Calculated properties

- rutile-structured TiO2 with 2 gallium substituted for titanium and 1 missing oxygen atom per 8 formula units, lowest arrangement found, (110) film clamped to the lattice of MoO2, space group P1, the ideal rutile cell's axes a ≤ b: DFT (LDA) (remark: the same calculation in PBEsol on the r2SCAN+rVV10 structure missed its lab check; for one orientation of the dopants) ε_∞,aa 5.59, optical dielectric constant along the b axis 5.60, ε_∞ along c 6.62
- TiO2 (rutile phase, 8-f.u. supercell, 1 Ti replaced with Zr), (101) film clamped to the lattice of IrO2, space group P-1, the ideal rutile cell's axes: DFT-PBEsol (remark: the same calculation in PBEsol on the r2SCAN+rVV10 structure missed its lab check; for one orientation of the dopants) ε_∞,aa 7.07, optical dielectric constant along the b axis 6.79, ε_∞ along c 8.12
- rock-salt MgO with 2 Be for Mg in 16 formula units, one quasi-random cell, (111) film clamped to the lattice of NbN, space group P1, pseudocubic axes a ≤ b ≤ c: DFT-PBEsol (remark: the same calculation in PBEsol on the r2SCAN+rVV10 structure missed its lab check) ε_∞,aa 3.26, optical dielectric constant along the b axis 3.26, ε_∞ along c 3.28
- rutile-structured TiO2 with 1 barium substituted for titanium and 1 missing oxygen atom per 12 formula units, lowest arrangement found, stress-free, space group P1, the ideal rutile cell's axes a ≤ b: DFT (LDA) (remark: the same calculation in PBEsol on the r2SCAN+rVV10 structure missed its lab check; the rutile cell is probably only metastable; the rutile cell is partly reconstructed; the rutile cell can't hold a distortion that may lower it) ε_∞,aa 6.34, optical dielectric constant along the b axis 6.48, ε_∞ along c 7.38
- rutile TiO2 with 7 Ge for Ti in 8 formula units, one quasi-random cell, stress-free, space group Immm, the ideal rutile cell's axes a ≤ b: DFT-PBEsol (remark: the same calculation in PBEsol on the r2SCAN+rVV10 structure missed its lab check) ε_∞,aa 4.64, optical dielectric constant along the b axis 4.64, ε_∞ along c 5.11
- rutile TiO2, (101) film at +2% biaxial strain, space group P1, the ideal rutile cell's axes: DFT (LDA) (remark: the same calculation in PBEsol on the r2SCAN+rVV10 structure missed its lab check; its symmetry isn't settled) ε_∞,aa 7.13, optical dielectric constant along the b axis 7.20, ε_∞ along c 8.88
- rutile TiO2, (110) film strained 25% of the way to the lattice of RhO2, space group Ima2, the ideal rutile cell's axes a ≤ b: r2SCAN+rVV10 (remark: not checked against measurements; its symmetry isn't settled; from finite fields, so perhaps 2-3% low) ε_∞,aa 6.43, optical dielectric constant along the b axis 6.43, ε_∞ along c 7.65
- perovskite SrTiO3:Ca (4 Ca_Sr per 8 f.u.), one quasi-random cell, (001) film at +2% biaxial strain, space group Pm, pseudocubic axes a ≤ b: PBEsol on r2SCAN+rVV10 geometries (remark: this method missed its lab check; for one orientation of the dopants) ε_∞,aa 5.35, optical dielectric constant along the b axis 5.65, ε_∞ along c 5.92
- perovskite SrTiO3:Zn (1 Zn_Sr per 8 f.u.), stress-free, space group Amm2, pseudocubic axes a ≤ b ≤ c: PBEsol on r2SCAN+rVV10 geometries (remark: this method missed its lab check) ε_∞,aa 6.19, optical dielectric constant along the b axis 5.76, ε_∞ along c 5.76
- perovskite (SrTiO3)_4 cell with 1 O missing and Er occupying 2 of the Ti positions, lowest arrangement found, stress-free, space group Pm, pseudocubic axes a ≤ b ≤ c: DFT (LDA) (remark: the same calculation in PBEsol on the r2SCAN+rVV10 structure missed its lab check) ε_∞,aa 4.53, optical dielectric constant along the b axis 4.64, ε_∞ along c 4.21
- rutile-structured TiO2 with 1 aluminum substituted for titanium and 1 interstitially incorporated hydrogen per 8 formula units, lowest arrangement found, (110) film clamped to the lattice of RuO2, space group P1, the ideal rutile cell's axes a ≤ b: PBEsol on r2SCAN+rVV10 geometries (remark: this method missed its lab check) ε_∞,aa 6.59, optical dielectric constant along the b axis 6.69, ε_∞ along c 7.23
- perovskite SrTiO3 with 1 Sr replaced by La and 1 Ti by Al in a supercell of 4 formula units, lowest arrangement found, (110) film clamped to the lattice of SrRuO3, space group P1, pseudocubic axes a ≤ b: PBEsol on r2SCAN+rVV10 geometries (remark: this method missed its lab check; for one orientation of the dopants; its symmetry isn't settled) ε_∞,aa 5.78, optical dielectric constant along the b axis 5.67, ε_∞ along c 5.74
- rutile-structured TiO2 with 2 aluminum substituted for titanium and 1 missing oxygen atom per 16 formula units, lowest arrangement found, (110) film strained 50% of the way to the lattice of MoO2, space group Cm, the ideal rutile cell's axes a ≤ b: DFT-PBEsol (remark: the same calculation in PBEsol on the r2SCAN+rVV10 structure missed its lab check; the rutile cell can't hold a distortion that may lower it; for one orientation of the dopants) ε_∞,aa 5.98, optical dielectric constant along the b axis 5.98, ε_∞ along c 7.49
- indium-doped TiO2 anatase with interstitial lithium (2 In in place of Ti and 2 Li_int in 8 formula units), lowest arrangement found, stress-free, space group P1, the ideal anatase cell's axes a ≤ b: DFT (LDA) (remark: the same calculation in PBEsol on the r2SCAN+rVV10 structure missed its lab check) ε_∞,aa 5.61, optical dielectric constant along the b axis 5.56, ε_∞ along c 5.32
- anatase-phase TiO2 in which silicon replaces 1 of the titanium atoms in 16 formula units, stress-free, space group P-4m2, the ideal anatase cell's axes a ≤ b: DFT (LDA) (remark: the same calculation in PBEsol on the r2SCAN+rVV10 structure missed its lab check) ε_∞,aa 6.66, optical dielectric constant along the b axis 6.66, ε_∞ along c 6.14
- bismuth-doped TiO2 anatase with interstitial hydrogen (1 Bi in place of Ti and 1 H_int in 8 formula units), lowest arrangement found, stress-free, space group P1, the ideal anatase cell's axes a ≤ b: PBEsol on r2SCAN+rVV10 geometries (remark: this method missed its lab check) ε_∞,aa 6.29, optical dielectric constant along the b axis 6.70, ε_∞ along c 6.24